Within M08-SO, In4ZnCdO8 in R3m (ε_biax = +1.6% in the (0001) plane) is found to have a calculated E_g of 4.69 eV.
Zn2Cd3Se3STe in Cm (+2% axial strain in the [010] direction) was studied in HSE12s, where its calculated E_g equals 1.49 eV.
Hf3Sr2O8 in C2/m (external pressure of 4.5 GPa) was studied in HISS+SOC, where its calculated E_g equals 6.80 eV.
CdZnSeTe in R3m (+1.6% biaxial strain in the (10-10) plane) was studied in HSE, where its calculated E_g equals 1.44 eV.